DFT results

| Formula | System | Functional | Remark | Segregation energy from interstitial solution in bulk silicon to the energetically most favourable site (negative if bound) [eV] |
|---|---|---|---|---|
| interstitial H at the Σ3 (111)[1-10] symmetric tilt grain boundary in diamond-cubic Si | charge 0, one solute atom per 1.16 nm² | HSE06 | not checked against measurements | -0.02 |